Crystal  System  Method  Remark  Calculated shift in bandgap energy from the undoped to the doped crystal (host-like band edges) [eV]
R3m-phase InGaZnO4 doped on the Zn site at Re/(Re + Zn) = 11.1 at.% (1.4×10²¹ Re atoms/cm³)  crystal with Ga and Zn in separate layers, periodic array of neutral dopants, at the undoped r2SCAN lattice, site symmetry 1, no spin-orbit coupling  LAK on r²SCAN geometries  the same calculation in HSE06 missed its lab check; another form is close in energy, and other methods may prefer it  0.273
Mg-doped cubic BN (F-43m) with 6.25% of the B sites substituted (5.3×10²¹ cm⁻³)  periodic array of neutral dopants, at the undoped r2SCAN lattice, no spin-orbit coupling  HSE06 on r²SCAN geometries  this method missed its lab check  -0.412
Zn2SnO4 (P4122) with Zr on 12.5% of the Sn sites (1.5×10²¹ cm⁻³)  periodic array of neutral dopants, at the undoped r2SCAN lattice, no spin-orbit coupling  DFT (r2SCAN)  the same calculation in HSE06 missed its lab check  0.182
Ge-doped AlAs (F-43m, 6.25% of As sites substituted, 1.4×10²¹ cm⁻³)  periodic array of neutral dopants, at the undoped r2SCAN lattice, no spin-orbit coupling  LAK on r²SCAN geometries  the same calculation in HSE06 missed its lab check  -0.221
C-doped AlSb (F-43m, 6.25% of Sb sites substituted, 1.1×10²¹ cm⁻³)  periodic array of neutral dopants, at the undoped r2SCAN+rVV10 lattice, no spin-orbit coupling  HSE06 on r²SCAN geometries  this method missed its lab check  -0.150
MgZnO2(Pmc21):Ce_Zn 12.5%, 2.6×10²¹ cm⁻³  ordered alloy, periodic array of neutral dopants, at the undoped r2SCAN lattice, no spin-orbit coupling  DFT (r2SCAN)  the same calculation in HSE06 missed its lab check; dopant states pin the Fermi level, so the carrier count is an estimate  0.218
anatase TiO2:Sb (I41/amd) with Sb_Ti on 1.56% of Ti sites, 4.6×10²⁰ cm⁻³  periodic array of neutral dopants, at the undoped r2SCAN lattice, no spin-orbit coupling  TASK on r²SCAN geometries  the same calculation in HSE06 missed its lab check  0.062
ZnSe (F-43m) with N on 3.12% of the Se sites (6.9×10²⁰ cm⁻³)  periodic array of neutral dopants, at the undoped r2SCAN lattice, no spin-orbit coupling  TASK on r²SCAN geometries  the same calculation in HSE06 missed its lab check  -0.188
InAs (F-43m) with Sc replacing 1.56% of the In atoms (2.8×10²⁰ cm⁻³)  periodic array of neutral dopants, at the undoped r2SCAN+rVV10 lattice, no spin-orbit coupling  TASK on r²SCAN geometries  the same calculation in HSE06 missed its lab check  0.085
GaP (F-43m) with Se replacing 3.12% of the P atoms (7.7×10²⁰ cm⁻³)  periodic array of neutral dopants, at the undoped r2SCAN lattice, no spin-orbit coupling  HSE06 on r²SCAN geometries  this method missed its lab check  -0.038
CdTe (F-43m) with As replacing 6.25% of the Te atoms (9.0×10²⁰ cm⁻³)  periodic array of neutral dopants, at the undoped r2SCAN+rVV10 lattice, no spin-orbit coupling  DFT (r2SCAN)  the same calculation in HSE06 missed its lab check  -0.095
Nb-substituted 2H-MoTe2 (P63/mmc, 4.17% of Mo replaced, N_Nb = 5.4×10²⁰ cm⁻³)  bulk layered crystal, periodic array of neutral dopants, at the undoped r2SCAN+rVV10 lattice, no spin-orbit coupling  HSE06 on r²SCAN+rVV10 geometries  this method missed its lab check  -0.046
anatase TiO2:F (I41/amd) with F_O on 0.781% of O sites, 4.6×10²⁰ cm⁻³  periodic array of neutral dopants, at the undoped r2SCAN lattice, no spin-orbit coupling  TASK on r²SCAN geometries  the same calculation in HSE06 missed its lab check  0.047
InSb (F-43m) with Mg replacing 3.12% of the In atoms (4.5×10²⁰ cm⁻³)  periodic array of neutral dopants, at the undoped r2SCAN+rVV10 lattice, no spin-orbit coupling  TASK on r²SCAN geometries  the same calculation in HSE06 missed its lab check  0.082
In-site-doped In2O3 (Ia-3) with [Sc]/([Sc] + [In]) = 1.56% (4.8×10²⁰ cm⁻³)  periodic array of neutral dopants, site beside 6 O, at the undoped r2SCAN lattice, site symmetry 2, no spin-orbit coupling  LAK on r²SCAN geometries  the same calculation in HSE06 missed its lab check; another form is close in energy, and other methods may prefer it  0.045
AlN (P63mc) with O on 1.39% of the N sites (6.7×10²⁰ cm⁻³)  periodic array of neutral dopants, at the undoped r2SCAN lattice, no spin-orbit coupling  TASK on r²SCAN geometries  the same calculation in HSE06 missed its lab check  -0.167
α-phase Ga2O3 (space group R-3c) with 6.25% of the Ga atoms replaced by Si (2.6×10²¹ cm⁻³)  periodic array of neutral dopants, at the undoped r2SCAN lattice, no spin-orbit coupling  HSE06 on r²SCAN geometries  this method missed its lab check  -0.340
BAs (F-43m) with Ge replacing 1.56% of the As atoms (5.7×10²⁰ cm⁻³)  periodic array of neutral dopants, at the undoped r2SCAN lattice, no spin-orbit coupling  HSE06 on r²SCAN geometries  this method missed its lab check  -0.076
2H-MoS2 (P63/mmc) with O on 1% of the S sites (3.7×10²⁰ cm⁻³)  bulk layered crystal, periodic array of neutral dopants, at the undoped r2SCAN+rVV10 lattice, no spin-orbit coupling  r²SCAN on r²SCAN+rVV10 geometries  the same calculation in HSE06 missed its lab check  0.003
Al-doped MgZnO2 (Pmc2₁) with 3.12% of the Zn sites replaced by Al (6.6×10²⁰ cm⁻³)  ordered alloy, periodic array of neutral dopants, at the undoped r2SCAN lattice, no spin-orbit coupling  DFT (r2SCAN)  the same calculation in HSE06 missed its lab check  -0.027
Se-substituted InN (P63mc, N-site dopant fraction 6.25%, dopant concentration 2.0×10²¹ cm⁻³)  periodic array of neutral dopants, at the undoped r2SCAN lattice, no spin-orbit coupling  LAK on r²SCAN geometries  the same calculation in HSE06 missed its lab check  0.010
InAlP2, P-4m2 phase, with 6.25% of P replaced by C (1.4 × 10^21 cm^-3)  ordered alloy, periodic array of neutral dopants, at the undoped r2SCAN lattice, no spin-orbit coupling  LAK on r²SCAN geometries  the same calculation in HSE06 missed its lab check  -0.018
In-doped wurtzite CdS (P6₃mc) with In on 1.39% of the Cd sites (2.8×10²⁰ cm⁻³)  periodic array of neutral dopants, at the undoped r2SCAN+rVV10 lattice, no spin-orbit coupling  DFT (r2SCAN)  the same calculation in HSE06 missed its lab check  -0.037
GaAs (F-43m) with P on 3.12% of the As sites (6.9×10²⁰ cm⁻³)  periodic array of neutral dopants, at the undoped r2SCAN lattice, no spin-orbit coupling  TASK on r²SCAN geometries  the same calculation in HSE06 missed its lab check  0.007